DFT results

r2SCAN meta-GGA predicts that Al$_{2}$As$_{4}$Ca$_{3}$ (No. 15) (600 K) has a phonon frequency at 50% of cumulative κ$_{lat}$ (grain size 100 nm) of 53 cm^-1 and a phonon frequency at 90% of cumulative κ$_{lat}$ (grain size 100 nm) of 178 cm^-1.
HSE06 + spin-orbit coupling predicts that electrons in GaMgY (No. 189) has a Seebeck coefficient α for a doping density of 1e+18/cm³ at 600 K of -22 uV/K, a Seebeck coefficient α for a doping density of 1e+19/cm³ at 600 K of -23 uV/K, a Seebeck coefficient α for a doping density of 1e+20/cm³ at 600 K of -25 uV/K and a Seebeck coefficient α for a doping density of 1e+21/cm³ at 600 K of -39 uV/K.